Compound & Method & Remark & Result \\
\hline
Bi3Ga/a-SiO2 & DFT-r2SCAN & a learned potential made the glass & effective work function 4.12 eV; work function of the parted electrode 4.12 eV; unrelaxed work of separation 0.098 J/m² \\
cadmium/a-Al2O3 & DFT-r2SCAN & a learned potential made the glass; this method failed a lab check: effective work function on HfO₂ & effective work function 3.79 eV \\
Rh3Sr on amorphous Al2O3 & DFT-r2SCAN & a learned potential made the glass; this method failed a lab check: effective work function on HfO₂ & effective work function 3.54 eV \\
CaCd on amorphous HfO2 & DFT-r2SCAN & a learned potential made the glass; this method failed a lab check: effective work function on HfO₂ & effective work function 3.27 eV \\
molybdenum/a-Al2O3 & DFT-r2SCAN & a learned potential made the glass; this method failed a lab check: effective work function on HfO₂ & effective work function 3.97 eV \\
ScZr/a-HfO2 & DFT-r2SCAN & a learned potential made the glass; this method failed a lab check: effective work function on HfO₂ & effective work function 3.40 eV \\
AlY/a-Al2O3 & DFT-r2SCAN & a learned potential made the glass; this method failed a lab check: effective work function on HfO₂ & effective work function 3.48 eV \\
La3Al on amorphous Al2O3 & DFT-r2SCAN & a learned potential made the glass; this method failed a lab check: effective work function on HfO₂ & effective work function 3.36 eV \\
WZn/a-HfO2 & DFT-r2SCAN & a learned potential made the glass; this method failed a lab check: effective work function on HfO₂ & effective work function 3.85 eV \\
Ni3Ta/a-SiO2 & DFT-r2SCAN & a learned potential made the glass & effective work function 4.32 eV; work function of the parted electrode 4.47 eV; unrelaxed work of separation 0.911 J/m² \\
Ir3Si/a-HfO2 & DFT-r2SCAN & a learned potential made the glass; this method failed a lab check: effective work function on HfO₂ & effective work function 4.63 eV \\
Ti3Sn/a-ZrO2 & DFT-r2SCAN & a learned potential made the glass; this method failed a lab check: effective work function on HfO₂ & effective work function 3.82 eV \\